DFT results

[HSE06, on the structure from r2SCAN] Ba2LuTaO6 [Fm-3m]: high-frequency dielectric constant (HSE06) = 4.10
[HSE06, on the structure from PBE0] Li2SiF6 [P312]: high-frequency dielectric constant (HSE06) = 1.87